{"compound": "hydroxylated (-111) surface of monoclinic HfO2 with 2.3 terminal and 2.3 bridging OH groups per nm²", "system": "surface Hf atom (bonded to 6 O, and to N of the adsorbate; 1.5 Å below the adsorbate-free surface's top heavy atom) beside intact adsorbed HNEt2, coverage = 0.76/nm2", "method": "PBEsol ΔSCF on r2SCAN+rVV10 geometries", "remark": "its lab check passed, but had no case like this; its calibration, in a metal, may not carry over; less sure for a transition metal in a compound", "core-level Hf 4f7/2 binding energy (from the vacuum level of the adsorbate-free surface, calibrated to one measured line) [eV]": 21.12}